DFT results

Crystal	Case	Theory	Remark	Result
monoclinic zirconium oxide	Si-for-Zr substitution, lowest-energy structure taken separately for each charge	DD-r2SCAN	not checked against measurements	V_rel (q = -1, E_F = VBM) 6.0 Å3; defect relaxation volume in charge state -1 at E_F = E_CBM 5.7 Å3
gas-phase fragmentation of the CHCl⁻ anion to CCl⁻ and atomic hydrogen	-	ωB97M-V//ωB97X-D3(BJ)	not checked against measurements	dissociation energy at 0 K 3.38 eV
clean AlN(10-10) surface	surface Al atom (bonded to 3 N, and to C of the adsorbate; 0.1 Å above the adsorbate-free surface's top heavy atom; one of 2 alike) beside intact adsorbed InMe3, at a coverage of 1.08/nm²	PBEsol ΔSCF on r2SCAN+rVV10 geometries	its lab check passed, but had no case like this; partly dissociated, with a bond stretched by over 18%; its calibration, in a metal, may not carry over; at best metastable, as a reacted form is lower	Al 2p3/2 BE (vs. E_vac of the adsorbate-free surface, one-point calibration to experiment) 77.40 eV
zinc-blende-type Al₀.₇₅Sc₀.₂₅N alloyed with Ge, with cation-site fractions of 6.25% Ge and 2.08% compensating vacancies	zero pressure, one Al₃₂Sc₁₂Ge₃N₄₈ SQS	DFT-LDA	not checked against measurements	cell parameter a 4.468 Å